PtTeSe/ZrSSe vdW heterojunction by r2SCAN+rVV10 -> adhesion energy 14.49 meV Å⁻², d_interlayer 3.371 Å, interfacial dipole step ΔV -0.042 eV
YSi contact on β-Ga₂O₃(001) by r2SCAN with HSE06 band edges (remark: this method failed its lab check) -> Φ_Bn 0.06 eV, Φ_Bp 4.12 eV
CoPb/amorphous ZrO₂ gate stack by DFT-r2SCAN (remark: a learned potential made the glass) -> work function of the separated electrode 3.919 eV, rigid work of separation 0.200 J/m²
AuPt/amorphous SiO₂ gate stack by r2SCAN with HSE06 band edges (remark: a learned potential made the glass; doubtful) -> Φ_Bp 4.198 eV
interface of Si₀.₉₆₈₇₅Sn₀.₀₃₁₂₅ with Si₀.₂₁₈₇₅Ge₀.₇₈₁₂₅ grown on Si₀.₇₅Ge₀.₂₅(001) by HSE06+SOC -> electron barrier from the first layer into the second layer 0.376 eV, hole barrier from the first layer into the second layer -0.647 eV, theoretical band gap E_g of the first layer 0.982 eV, theoretical band gap E_g of the second layer 0.710 eV
TiSi2 on Si(001), with segregated N by r2SCAN with HSE06 band edges (remark: this method failed its lab check) -> Φ_Bn 0.45 eV, Φ_Bp 0.67 eV
Pnma ZrPtGe(100) on P41212 SiO2(001) by r2SCAN+rVV10 with HSE06 band edges (remark: this method failed a lab check: a barrier's change between two metals on one substrate) -> Φ_Bn 2.70 eV, Φ_Bp 4.86 eV
Ti₃Pd₅ contact on Si(110) by r2SCAN with HSE06 band edges (remark: this method failed its lab check) -> Φ_Bn 0.51 eV, Φ_Bp 0.61 eV